First-principles data

* LuTa₃O₉ (space group Pmc2₁): HSE06 hybrid DFT computed bandgap 4.88 eV
* SiSe (space group P21/c), start: r²SCAN: GW (G0W0 from r2SCAN) computed bandgap 1.48 eV
* cadmium hydroxide chloride (space group P6₃mc): HSE06+D3 computed bandgap 4.09 eV
* Sm₃Y₂Pt₂Bi (space group I4̄2m): r2SCAN meta-GGA (remark: 4f levels left out) computed bandgap 0.00 eV
* BiCdO2Cl (space group P21/m): r2SCAN+D4 computed bandgap 3.49 eV
* Li₂Be₂O₃ (space group Cmc2₁): HSE06 hybrid DFT computed bandgap 8.13 eV
* Sm₆Ge₂RuS₁₄ (space group P2₁): HSE06 hybrid DFT (remark: 4f levels left out) computed bandgap 2.23 eV
* La₂Ta₂O₇Br₂ (space group C2/m): HSE06 hybrid DFT computed bandgap 3.64 eV